Crystal  Symmetry  Method  Remark  Result
Pt2LuTe6  P-3m1  r²SCAN  -  mass density 8.83 g/cm^3; energy above the convex hull of competing phases 27 meV/atom; cohesive energy Ec 3.94 eV/atom; density of states at the Fermi level 0.22 per eV per atom
cubic lanthanum oxide fluoride  F-43m  HSE06  -  calculated minimum vertical gap between the valence and conduction bands 6.72 eV
NaHf2N3  I4/mmm  r²SCAN  -  DOS effective mass of electrons mde 0.955 mₑ; minimum directional electron effective mass 0.252 mₑ; largest principal value of the conduction-band effective mass tensor 25.259 mₑ; splitting between the lowest and next conduction bands at the conduction band minimum 0.13 eV; hole density-of-states effective mass 1.33 mₑ; hole effective mass in the lightest direction 0.542 mₑ
ZrNi2Ge  P63/mmc  r²SCAN  the magnetic order is undecided  maximum on-site magnetic moment 0.12 μB; net magnetization 0.05 T; absolute spin polarisation at the Fermi level 34 %; energy gain of the FM state over the most stable alternative spin configuration 1.3 meV per magnetic atom